Computed values

Compound & Symmetry & Functional & Cell volume per atom [Å³ per atom] \\
\hline
NaInSn6 & Fm-3m & r2SCAN meta-GGA & 26.7 \\